Calculated properties

compound & symmetry & system & theory & remark & result \\
\hline
monoclinic Ag-In compound AgIn & C2/m, No. 12 & +3% biaxial strain in the (001) plane & r2SCAN+SOC & - & density of states within about 0.2 eV of the Fermi energy 0.323 states/eV per atom; ⟨vF⟩ 12.07 10⁵ m/s; avg. in-plane stress (+ = tension) 2.154 GPa \\
rhombohedral Ag5Ge2 (silver germanide) & R-3m, No. 166 & - & PBEsol & - & density of states within about 0.2 eV of the Fermi energy 0.319 states/eV per atom \\
HfCrN2 & P-6m2 & - & r2SCAN & doubtful & density of states within about 0.2 eV of the Fermi energy 0.315 states/eV per atom \\
trigonal SbAlNAs & P3m1, No. 156 & - & LDA & doubtful & density of states within about 0.2 eV of the Fermi energy 0.120 states/eV per atom \\